First-principles data

Within MACE-MPA-0 (machine-learned potential), Nb$_3$CrC$_2$N$_2$ in P$\bar{6}$m2 (remark: not the ground state) is found to have a lowest optical phonon at the zone centre (negative if imaginary) of -80.39 cm⁻¹.

Hg8S5Se3 in P3m1 was studied in PET-OMat-S (machine-learned potential), where its lowest optical phonon at the zone centre (negative if imaginary) equals 13.95 cm⁻¹.

Within GFN1-xTB (tight binding), SnGeSi4 in Imm2 is found to have a lowest optical phonon at the zone centre (negative if imaginary) of 52.39 cm⁻¹.

Ga$_3$AlAs$_2$Bi$_2$ in Cm (lattice parameters set to Ga$_3$AlAs$_2$Sb$_2$ values) was studied in SevenNet-0 (machine-learned potential), where its lowest optical phonon at the zone centre (negative if imaginary) equals 38.14 cm⁻¹.

Within GGA-PBE, CuH in P6$_3$mc is found to have a lowest optical phonon at the zone centre (negative if imaginary) of 87.54 cm⁻¹ and a mean electronic relative permittivity of 12.93.

Within GGA-PBEsol, tetragonal WSi$_2$ in I4/mmm (+1.2% uniaxial deformation along [110]) is found to have a lowest optical phonon at the zone centre (negative if imaginary) of 245.6 cm⁻¹.

InYN$_2$ in R$\bar{3}$m was studied in GGA-PBEsol, where its lowest optical phonon at the zone centre (negative if imaginary) equals 108.9 cm⁻¹.

In the lab, unstrained MgO (Fm-3m) shows a refractive index of 1.74 (at 589 nm). In the lab, unstrained MgO (phase not stated) shows an electronic permittivity of 2.95 (square of refractive index, labelled sodium D line). MgO in P4$_2$/mnm (lattice parameters set to ZnO values) was studied in DFT-LDA, where its lowest optical phonon at the zone centre (negative if imaginary) equals 101.1 cm⁻¹, its mean electronic relative permittivity equals 2.898, its long-wavelength refractive index (mean over directions) equals 1.702 and its birefringence (extraordinary less ordinary index) equals -0.017.

ZrRbBr$_3$ in P6$_3$/mmc was studied in PET-OMat-S (machine-learned potential), where its lowest optical phonon at the zone centre (negative if imaginary) equals -39.54 cm⁻¹.

Ge$_3$Hf$_3$N$_8$ in P$\bar{6}$ was studied in PET-OMat-S (machine-learned potential), where its lowest optical phonon at the zone centre (negative if imaginary) equals -151.3 cm⁻¹.

Within PET-OMAD-S (machine-learned potential), TiNb4VN6 in Pmm2 is found to have a lowest optical phonon at the zone centre (negative if imaginary) of -153.3 cm⁻¹.

Within PET-OMat-S (machine-learned potential), Be2Zn2SeSTe2 in P3m1 is found to have a lowest optical phonon at the zone centre (negative if imaginary) of 37.44 cm⁻¹.